Calculated properties

KTiPtAuSb2 in R3m
functional: r²SCAN
density: 7.71 g/cm^3
cohesive energy per atom: 3.86 eV/atom
electronic density of states at the Fermi level N(E_F): 0.375 per eV per atom

wurtzite-derived Mg2PN3
functional: r²SCAN
density: 3.12 g/cm^3
energy above the convex hull of competing phases: -244 meV/atom
cohesive energy per atom: 4.65 eV/atom

SrCdSi in F-43m
functional: r2SCAN+rVV10
density: 4.61 g/cm^3
energy above the convex hull of competing phases: 153 meV/atom
cohesive energy per atom: 2.99 eV/atom

Ba3AlSb3 in Cmce
functional: r2SCAN+rVV10
density: 4.96 g/cm^3
energy above the convex hull of competing phases: -29 meV/atom
cohesive energy per atom: 3.82 eV/atom
lab value: density 4.998 g/cm³ (orthorhombic, X-ray density)

cubic Lu2O3, nonmagnetic calculation
functional: r²SCAN
density: 9.51 g/cm^3
cohesive energy per atom: 7.30 eV/atom
lab value: Lu2O3 (Ia-3): density 9.41 g/cm³

Mg4RhZn in I422
functional: r2SCAN-L
density: 4.00 g/cm^3

Li2GeS3 in Cmc21
functional: r²SCAN
density: 2.47 g/cm^3
energy above the convex hull of competing phases: -20 meV/atom
cohesive energy per atom: 3.67 eV/atom

Li3DyMg4 in Im-3m
functional: r²SCAN
density: 2.43 g/cm^3

ordered Ga0.25Al0.75B in R-3m
functional: r²SCAN
density: 3.84 g/cm^3
cohesive energy per atom: 4.78 eV/atom
electronic density of states at the Fermi level N(E_F): 0.17 per eV per atom

V6B14O25NI in R3
functional: r2SCAN+U
density: 3.61 g/cm^3
energy above the convex hull of competing phases: 55 meV/atom

W2P4TeSe3 in Pm
functional: r2SCAN+rVV10
density: 6.51 g/cm^3
energy above the convex hull of competing phases: 100 meV/atom
cohesive energy per atom: 4.41 eV/atom

NaBiTe2 in Fd-3m
functional: r2SCAN+rVV10
density: 6.30 g/cm^3
energy above the convex hull of competing phases: -58 meV/atom
cohesive energy per atom: 2.81 eV/atom